## CHCCHCC(a) → CHCC(a) + CHC(a), IrAl(110), Al/Ir termination
RPBE//rev-vdW-DF2 results
remark: not checked against measurements
energy change of the surface reaction, each species adsorbed on its own: 1.17 eV

## the reaction CCC* → C2* + C* on Ni-terminated δ-Ni2Si(100) (axes b < a < c)
optB88-vdW//rev-vdW-DF2 results
remark: not checked against measurements
energy change of the surface reaction, each species adsorbed on its own: 0.22 eV

## OH-passivated Si(111) with one OH per outermost Si atom, etch step (*Si)3Si(OH) + HBr(g) → (*Si)3SiBr + H2O(g) (HBr replacing OH), 1.15 nm² supercell
rev-vdW-DF2//r2SCAN+rVV10 results
remark: not checked against measurements
ΔE (separated reactants → separated products): -0.33 eV
ΔE_rxn from isolated reactants to adsorbed products (before desorption): -0.55 eV
desorption energy E_des of the volatile product: 0.22 eV

## wurtzite CoO(0001) with 5.7 bridging OH per nm² (a model of native cobalt oxide), reaction EtOH → OEt* + H* (by O-H scission; EtOH = ethanol), 1.40 nm² surface unit cell
optB88-vdW//r2SCAN+rVV10 results
remark: not checked against measurements; this method nearly closes the oxide's gap
ΔE_rxn (separated reactants → adsorbed products): -1.36 eV